{"formula": "clean In0.25Ga0.75N(10-10)", "case": "reaction NH3(g) → NH2* + H* (dissociative adsorption; NH2 goes to the Ga atom and H to the N atom) at two bonded surface atoms (bare Ga and bare N), 1.39 nm² cell", "xc": "ωB97M-V//r²SCAN+rVV10", "remark": "r2SCAN+rVV10 missed its lab check on barriers; one random arrangement of the alloy", "transition-state energy relative to the adsorbed state [eV]": 0.93, "E_TS relative to separated reactants [eV]": -0.64, "ΔE‡_rev [eV]": 1.42}
{"formula": "clean Mo(110)", "case": "reaction Hf(NMe2)4 → C8H23HfN4* + H* (by C-H scission; Hf(NMe2)4 = tetrakis(dimethylamido)hafnium) at a full inhibitor layer of ethanol (bound by EtOH → C2H5O* + ½ H2; 5.9 per nm²), less one molecule per cell,, 1.54 nm² cell", "xc": "optB88-vdW//r²SCAN+rVV10", "remark": "not checked against measurements; the reference layer relaxed to a lower form", "E_TS relative to the separated reactants [eV]": 0.57, "ΔE‡ (from the adsorbed state) [eV]": 1.41, "transition-state destabilization by the inhibitor (positive if raised), inhibited minus uninhibited surface at their respective best sites [eV]": 3.34, "energy change of reaction from isolated reactants to adsorbed products [eV]": -0.43}
{"formula": "B2 RuGa", "sg": "Pm-3m", "case": "r2SCAN structure", "xc": "r²SCAN with spin–orbit coupling + Boltzmann transport with a constant mean free path", "remark": "the same calculation in r2SCAN missed its lab check", "ordinary Hall coefficient for ω_cτ ≪ 1 at 295 K (R_H < 0 for electrons) [×10⁻¹⁰ m³/C]": 1.44}
{"formula": "gas-phase reaction Mo(CO)5(NMe3) → Mo(CO)4(NMe3) + CO", "xc": "ωB97M(2)//PBE0-D3(BJ)", "remark": "this method missed its lab check", "bond dissociation enthalpy at 298 K [kJ/mol]": 149.2}